Simulation summary

| compound | symmetry | method | remark | result |
|---|---|---|---|---|
| Li6Cl2IBr3 | P1, triclinic | PBEsol+D3 | doubtful | harmonic mean of the directional hole effective masses 1.458 mₑ |
| SrIn2Se4 | I422, tetragonal | r2SCAN+D3(BJ) | - | harmonic mean of the directional hole effective masses 0.726 mₑ |
| HgZn2Se3 | Imm2 | r2SCAN | - | harmonic mean of the directional hole effective masses 0.196 mₑ |
| ScBi3Se2Te4 | Pm, monoclinic | mTASK | doubtful | harmonic mean of the directional hole effective masses 0.852 mₑ |
| Mg3Cd3SeTe5 | P3m1, trigonal | PBEsol+D3 | - | harmonic mean of the directional hole effective masses 0.316 mₑ |
| Li6S2Se | I4/mmm, tetragonal | PBEsol | - | harmonic mean of the directional hole effective masses 0.694 mₑ; GH 31.13 GPa; aggregate Young's modulus Y (VRH) 73.98 GPa; C11 81.39 GPa; C12 17.53 GPa |
| Cd2Be2S3Se | Amm2, orthorhombic | mBEEF | - | harmonic mean of the directional hole effective masses 0.503 mₑ |
| SnTaSbO6 | C2, monoclinic | PBEsol | - | harmonic mean of the directional hole effective masses 1.125 mₑ; GH 68.31 GPa; aggregate Young's modulus Y (VRH) 169.9 GPa; highest phonon frequency at q = 0 for the cell used in the calculation 860.0 cm⁻¹; formation energy referenced to the C2/c phases of SnSb2O6 and SnTa2O6 -11.49 meV/atom; Poisson's ratio (Hill) 0.244 |
| Sr2HfS4 | I4/mmm | r2SCAN+rVV10 | - | harmonic mean of the directional hole effective masses 0.786 mₑ; median photon energy hν for optical transitions 5.261 eV |
| Cu2Ga2STe3 | C2, monoclinic | PBEsol | - | harmonic mean of the directional hole effective masses 0.180 mₑ; GH 28.54 GPa; aggregate Young's modulus Y (VRH) 74.32 GPa; highest phonon frequency at q = 0 for the cell used in the calculation 301.9 cm⁻¹; Poisson's ratio (Hill) 0.302; isotropic aggregate VP 4.168 km/s |
| NaBeBi | P63/mmc, hexagonal | BEEF-vdW | - | harmonic mean of the directional hole effective masses 0.147 mₑ; GH 19.46 GPa; aggregate Young's modulus Y (VRH) 47.75 GPa; C11 101.1 GPa; C12 26.20 GPa |
| Bi2InSe4Cl | C2/m, monoclinic | PBEsol | - | harmonic mean of the directional hole effective masses 0.388 mₑ; GH 21.30 GPa; aggregate Young's modulus Y (VRH) 54.68 GPa; Poisson's ratio (Hill) 0.283; isotropic aggregate VP 3.128 km/s; polycrystalline transverse sound velocity 1.720 km/s |
| MgCdZn4S6 | P3m1, trigonal | r2SCAN | - | harmonic mean of the directional hole effective masses 0.641 mₑ |
| Ga6AlN7 | I-4m2, tetragonal | r2SCAN | - | harmonic mean of the directional hole effective masses 0.487 mₑ |
| Cd5MgSe3Te3 | P3m1, trigonal | r2SCAN+D4 | - | harmonic mean of the directional hole effective masses 0.306 mₑ |
| In2Al2Te3S3 | Cm, monoclinic | rVV10 | doubtful: the gap is so narrow that the bands may be inverted | harmonic mean of the directional hole effective masses 0.480 mₑ |